Computed values

low-density amorphous InGaZnO4 (5.53 g/cm³), O atom (bonded to 1 Ga and 2 Zn; 3.65 Å from the defect) at interstitial H (charge +1; as a hydroxyl; nearest metals In at 2.5 Å, Zn at 2.6 Å, In at 2.6 Å, Zn at 2.7 Å and Ga at 2.9 Å) by r²SCAN (remark: such values missed their lab check; a learned potential made the glass; includes a lasting rearrangement of the glass; the sign means little, as η is near 1) -> ¹⁷O quadrupolar coupling constant C_Q -5.00 MHz, η (EFG) 0.95
surface reaction Hacac(ads) → acac(ads) + H(ads) on Ru(0001), Hacac: acetylacetone (enol), acac: acetylacetonate by harmonic transition-state theory on rev-vdW-DF2 (remark: this method missed its lab check on barriers) -> log10 of the forward rate coefficient in s⁻¹ at 200 °C 8.2, log10 of the forward rate coefficient in s⁻¹ at 300 °C 9.1, log10 of the forward rate coefficient in s⁻¹ at 400 °C 9.7, common logarithm of the rate constant of the back reaction in s⁻¹ per site, at 300 °C and unit coverages 3.2, base-10 logarithm of the reactive sticking coefficient at 300 °C 0.0
O-terminated TiN(111) with 1 ML O on the sites of the next N layer and H on 1/3 of the O atoms, reaction O-H* + Hf(NMe2)4 → O-Hf(NMe2)3* + HNMe2 (Hf(NMe2)4 = tetrakis(dimethylamido)hafnium) at a full inhibitor layer of trimethoxy(propyl)silane (bound by Si(nPr)(OMe)3 + H* → SiC5H13O2* + CH4O; 1.8 per nm²), surface cell area 1.62 nm², p = 10 Pa by transition-state theory on r²SCAN+rVV10 (remark: not checked against measurements; a surface atom is drawn up, over an unknown barrier; an unconfirmed saddle; the separated products may be too high; with estimated vibrations) -> log10 of the net turnover frequency in s⁻¹ at 150 °C, neglecting competing reactions -25.1, log10 of the net turnover frequency in s⁻¹ at 250 °C, neglecting competing reactions -21.3, log10 of the net turnover frequency in s⁻¹ at 350 °C, neglecting competing reactions -18.7
amorphous Ta2O5 with 4.7×10¹⁴ OH/cm², reaction O-H* + HfCl4 → O-HfCl3* + HCl at a full inhibitor layer of acetic acid (bound by AcOH + OH* → C2H3O2* + H2O; 3.9 per nm²), less one molecule per cell,, surface cell area 1.27 nm² by r²SCAN+rVV10 (remark: not checked against measurements; one patch of a glass that a learned potential made; the slab has a lower form) -> ETS − E(separated reactants) -1.53 eV, activation barrier relative to the adsorbed state 0.51 eV, transition-state energy difference between the inhibited and uninhibited surfaces (inhibited − uninhibited, each at its best site) -0.15 eV
rock salt GaN with Gd on 4.17% of the cation sites, stress-free, one quasi-random Ga46Gd2N48 cell by r²SCAN+rVV10 -> unit-cell volume per cation site 19.23 Å3
dimolybdenum nitride (Mo2N) in I41/amd, Cu at the Mo position by r²SCAN (remark: not checked against measurements; the host's order may not be its lowest; the perfect host can distort, which makes this less sure; may not be converged with the cell's size) -> dissolution energy of Cu with elemental bulk Cu and Mo as reference states 0.51 eV
a shorted capacitor of tetragonal (P42/nmc) ZrO2 (100) between Ti-ended TiN(111) electrodes, 8 cation planes thick, clamped to the polar phase's lattice, pseudocubic indices, fourfold axis in the plane along the polar phase's long axis, rock-salt TiN strained to fit the film, abrupt single-domain model by LDA on r²SCAN+rVV10 geometries (remark: not checked against measurements; a band edge is near the Fermi level in r2SCAN+rVV10, so carriers may spill into the film) -> part of the energy relative to the polar capacitor that comes from the two interfaces and the field -0.29 J/m²
a-In-Ga-O (cation ratio In:Ga = 1:1), In atom (bonded to 5 O at 2.04 to 2.24 Å), pristine, quenched model 2 by r²SCAN (remark: such values missed their lab check, which had only other elements; a learned potential made the glass) -> QCC C_Q for In-115 -222 MHz, η (EFG) 0.55